Simulation summary

With Boltzmann equation in r2SCAN, we obtain for MgHg4Te5 [I-4m2] (remark: without scattering by electrons) a κL,max/κL,min (r2SCAN, 300 K) of 1.24, a lattice thermal conductivity along the least conductive direction at 300 K (r2SCAN) of 0.62 W/mK and an orientation-averaged phonon thermal conductivity at 300 K from r²SCAN Boltzmann transport calculations of 0.72 W/mK.

Calculations on Y6NiSi2S14 [P3] with Boltzmann equation in r2SCAN (remark: without scattering by spins) yield a κL,max/κL,min (r2SCAN, 300 K) of 1.11, a lattice thermal conductivity along the least conductive direction at 300 K (r2SCAN) of 1.70 W/mK and an orientation-averaged phonon thermal conductivity at 300 K from r²SCAN Boltzmann transport calculations of 1.77 W/mK.